Rb2K2Mg4BiSb3 in I4mm by DFT (PBEsol) => average electron effective mass 0.12 mₑ
strontium diphosphate in C2/m by r2SCAN+D3(BJ)-ATM => average electron effective mass 0.51 mₑ
HgBeS₂ in I4̄2d by WC => average electron effective mass 0.20 mₑ
La2Ni2O5 in P42/m by DFT (PBEsol) => average electron effective mass 1.69 mₑ
SbTeBr in P3m1 by rVV10 => average electron effective mass 0.17 mₑ
Bi₂ScSbSe₆ in Cm by r2SCAN-L => average electron effective mass 0.31 mₑ
SrCa4MgO6 in C2/m by DFT (PBEsol) (remark: doubtful) => average electron effective mass 0.58 mₑ
InCdRbCl₆ in P312 by r2SCAN meta-GGA => average electron effective mass 0.67 mₑ
B3AlNAs3 in Amm2 by HSE06 hybrid DFT => average electron effective mass 0.31 mₑ
ZrKF₅ in Immm by DFT (PBEsol) (remark: doubtful) => average electron effective mass 2.70 mₑ
In₂SiS₃ in P1̄, sheet, number of layers: 2 by rVV10 => average electron effective mass 0.88 mₑ
K₂NH₅ in Cm by r2SCAN meta-GGA (remark: doubtful) => average electron effective mass 2.97 mₑ
Cs2HfCl5I in I4mm by HSE06 hybrid DFT (remark: doubtful) => average electron effective mass 1.87 mₑ
InSbSe in Pm, sheet, number of layers: 4 by r2SCAN+rVV10 (remark: doubtful: the gap is so narrow that the bands may be inverted) => average electron effective mass 0.29 mₑ
ordered AgInTe₁.₅Se₀.₅ in Pc by r2SCAN meta-GGA => average electron effective mass 0.07 mₑ
ordered Mg₀.₅Hg₀.₅PbSSe in P2/m by HLE17 => average electron effective mass 0.16 mₑ
ordered YAl₀.₇₅Ga₀.₂₅O₃ in P1̄ by DFT (PBEsol) => average electron effective mass 0.59 mₑ
ordered In₀.₅Al₀.₅Se₀.₇₅Te₀.₂₅ in Pm by AK13 (remark: doubtful) => average electron effective mass 0.49 mₑ
LuS₂ in C2/m by r2SCAN meta-GGA => average electron effective mass 0.40 mₑ
BiAsTe₃ in P2₁/m by PBEsol+D3(BJ) => average electron effective mass 0.16 mₑ
ordered Ca₂Sn₀.₅Ge₀.₅Te₃ in C2/m by revTPSS (remark: doubtful) => average electron effective mass 0.13 mₑ
cadmium metastannate in R3c by HISS+SOC => average electron effective mass 0.24 mₑ
CdMg₃AsSe₂I in P1 by HLE17 => average electron effective mass 0.23 mₑ
ordered RbTe₀.₅Se₀.₅S₂ in P1 by r2SCAN meta-GGA => average electron effective mass 0.82 mₑ